Calculated properties

A surface Co atom (bonded to 9 Co, and to C of the adsorbate; level with the adsorbate-free surface's top heavy atom; one of 2 alike) beside reacted EtI (split into C2H5 (on Co) and I (on Co)) on bare Co(0001) (coverage 1.19 per nm²) was studied in r2SCAN ΔSCF on r2SCAN+rVV10 geometries (remark: its lab check passed, but had no case like this; its calibration, in a metal, may not carry over; other products may be lower; about the mean of a spin-split line), where its binding energy Eb of the cobalt 2p3/2 level with respect to the Fermi energy after calibration to one experimental line equals 778.37 eV.